Within HSE06 on r²SCAN geometries, an O atom (bonded to 3 Ga; 3.71 Å from the defect) at interstitial H (charge -1; as H on metal; nearest metals Ga at 1.7 Å, Ga at 1.8 Å, Zn at 2.7 Å, Zn at 3.0 Å and Ga at 3.1 Å) in amorphous Ga-Zn oxide (Ga:Zn = 2:1) (remark: such values missed their lab check; a learned potential made the glass; usually not the lowest form at this charge) is found to have an oxygen-17 quadrupolar coupling C_Q of 5.33 MHz.